Computed values

TiCa2GeO6 [I4/m] by hybrid DFT (HSE06) (remark: doubtful: the cell and its end members may not have kept one structure) → E_mix (ref. CaTiO3 and CaGeO3, both I4/mcm) -21.41 meV/atom